Calculated properties

PET-OMat-S+D3(BJ) (machine-learned potential) run on Ca4N2ClI (R-3m) finished: G_Hill = 40.45 GPa, Young's modulus (Voigt–Reuss–Hill average) = 98.48 GPa, stiffness matrix element C11 = 126.4 GPa, stiffness matrix element C12 = 33.19 GPa, stiffness matrix element C13 = 25.86 GPa, stiffness matrix element C33 = 103.6 GPa
GGA-PBEsol run on Nb₂NiSb (P2₁/m), fixed Nb₂NiAs cell finished: calculated VBM–CBM gap = 0.0 eV
r²SCAN-L run on Al₂CS (R3̄m) finished: calculated direct gap Eg,dir = 1.068 eV
r²SCAN run on ordered Hf₀.₅Ti₀.₅O₂ (P4̄2₁m), biaxial ε∥ = -0.5%, (001) plane finished: cell volume per atom = 11 Å³/atom